Computed values

compound	theory	result
orthorhombic Cu2SnTe3(121) on top of cubic Rb2Se(111)	r2SCAN+rVV10	shortest interatomic distance across the interface 2.56 angstrom; interfacial dipole energy 2.56 eV
orthorhombic Ti6Ge5(010) on top of monoclinic InTaO4(110)	r2SCAN+rVV10	shortest interatomic distance across the interface 1.86 angstrom; interfacial dipole energy -0.04 eV
hexagonal NbN(10-10) on top of chalcopyrite CuAlTe2(110)	r2SCAN+rVV10	shortest interatomic distance across the interface 1.90 angstrom; interfacial dipole energy 0.70 eV
orthorhombic PtGe(001) on top of tetragonal Sr2ZnN2(001)	r2SCAN+rVV10	shortest interatomic distance across the interface 1.89 angstrom; interfacial dipole energy 3.77 eV
C15 HfMo2(110) on top of HfO2(010) [Pbca]	r2SCAN+rVV10	shortest interatomic distance across the interface 2.08 angstrom
WC-type MoP(10-10) on top of cubic IrP3(110)	r2SCAN+rVV10	shortest interatomic distance across the interface 2.22 angstrom; interfacial dipole energy 1.05 eV
CsCl-type NdHg(100) on top of cubic ZnGa2O4(100)	r2SCAN+rVV10	shortest interatomic distance across the interface 2.21 angstrom
tetragonal MoO2(100) on top of tetragonal FeF2(101)	r2SCAN+rVV10	shortest interatomic distance across the interface 1.88 angstrom; interfacial dipole energy 1.93 eV
tetragonal TiAl(101) on top of wurtz-kesterite Ag2ZnSiS4(010)	r2SCAN+rVV10	shortest interatomic distance across the interface 2.52 angstrom; interfacial dipole energy -0.64 eV
tetragonal Mo5Si3(110) on top of cubic InP(110)	r2SCAN+rVV10	shortest interatomic distance across the interface 2.31 angstrom; interfacial dipole energy -0.10 eV
α-MoB(001) on top of orthorhombic RuSb2(101)	r2SCAN+rVV10	shortest interatomic distance across the interface 2.19 angstrom; interfacial dipole energy -0.08 eV
hexagonal PtSb(10-10) on top of antiperovskite K3OI(100)	r2SCAN+rVV10	shortest interatomic distance across the interface 2.07 angstrom; interfacial dipole energy 3.63 eV